DFT results

ZrCrAs (Pnma) by r2SCAN -> net magnetization 0.00 μ_B/atom
CoPt$_6$Fe$_5$ (Cmmm), external pressure of 10 GPa by OFR2 -> net magnetization 1.54 μ_B/atom
Cs2CrClBr5 (I4mm) by HSE06 -> net magnetization 0.22 μ_B/atom
Fe$_6$InGe (P4/mmm) by r2SCAN -> net magnetization 1.86 μ_B/atom
BaSrCaRuO$_6$ (F$\bar{4}$3m) by PBEsol+SOC (remark: not the ground state) -> net magnetization 0.19 μ_B/atom
Co$_3$PtCu (R3m) by PBEsol -> net magnetization 1.06 μ_B/atom
MnV$_5$Cr$_2$ (I4/mmm), constrained to the TiV$_5$Cr$_2$ lattice by LDA -> net magnetization 0.00 μ_B/atom
FePt5 (C2/m), -2% biaxial strain in the (100) plane by PBEsol -> net magnetization 0.73 μ_B/atom
NiO, sheet, on the lattice of SnO by HSE06 -> net magnetization 0.00 μ_B/atom
CrPt$_9$Ag$_2$ (P4/mmm), ↑↓↑↓ spin stacking of (100) planes by r2SCAN -> net magnetization 0.00 μ_B/atom
CoCu$_3$Al$_4$ (P4/mmm) by LDA -> net magnetization 0.00 μ_B/atom
FePd$_7$ (Fm$\bar{3}$m), (110) biaxial strain, ε = +2.25% by TM -> net magnetization 0.69 μ_B/atom
FeRh$_2$Al (P4/mmm), constrained to the FeRh$_2$In lattice by SCAN+rVV10 -> net magnetization 1.13 μ_B/atom
CrFe$_3$Te$_4$ (P$\bar{4}$3m), (001) biaxial strain, ε = -3% by LDA -> net magnetization 0.84 μ_B/atom
Gd$_2$Pd$_6$In (P$\bar{3}$m1), +1.5% strain along [0001], no Poisson relaxation by HSE06 -> net magnetization 1.61 μ_B/atom
Mn3Fe2Ni2 (Imm2), at 20 GPa by HSE06 (remark: doubtful: the run may have ended in a false, metastable or unconverged electronic or spin state) -> net magnetization 2.02 μ_B/atom
IrCo$_6$Ni$_5$ (Cmmm), uniaxially strained by +4.5% along [001] by PBEsol (remark: doubtful: it relaxed to a cell whose proportions differ from the given one's by over 8%) -> net magnetization 1.16 μ_B/atom
MnFe (Cmmm), (010) biaxial strain, ε = -2.4% by HSE12s (remark: doubtful: the run may have ended in a false, metastable or unconverged electronic or spin state) -> net magnetization 2.70 μ_B/atom
Mn2Pd3 (I4/mmm), spins 120° spiral by PBEsol -> net magnetization 0.00 μ_B/atom
MnNi5Ga6 (Immm), +2% biaxial strain in the (001) plane by SOGGA (remark: not the ground state) -> net magnetization 0.18 μ_B/atom
Ni$_2$RuTaO$_6$ (R3) by HSE06 -> net magnetization 0.10 μ_B/atom
YMn2SnSi (I4mm) by r2SCAN -> net magnetization 0.00 μ_B/atom
Mn2Ru3Pt2Ni3 (P4/mmm) by WC -> net magnetization 0.73 μ_B/atom
PuPd$_2$Si$_2$ (I4/mmm), (110) biaxial strain, ε = +1.6% by LDA+SOC -> net magnetization 0.00 μ_B/atom
VRe2 (Fd-3m) by r2SCAN -> net magnetization 0.54 μ_B/atom
Pr$_2$Fe$_2$O$_3$Se$_2$ (I4/mmm), (001) biaxial strain, ε = -1.5% by HISS -> net magnetization 1.33 μ_B/atom
rhombohedral FrCrTe2 (R-3m), using the FrCrSe2 cell parameters by PBEsol+SOC -> net magnetization 0.74 μ_B/atom
RuRh3Co2 (P3m1) by mTASK -> net magnetization 0.82 μ_B/atom
Zr$_2$TiAg$_3$ (P4/mmm) by AM05 (remark: doubtful) -> net magnetization 0.13 μ_B/atom
TiCoPtAl (F-43m), +1.2% uniaxial strain along [001] by r2SCAN+rVV10 -> net magnetization 0.50 μ_B/atom
Sc$_2$MnPt$_9$ (P4/mmm) by r2SCAN+rVV10 -> net magnetization 0.40 μ_B/atom
LiFeI4 (P2/m), spins ferromagnetic by vdW-DF-cx -> net magnetization 0.72 μ_B/atom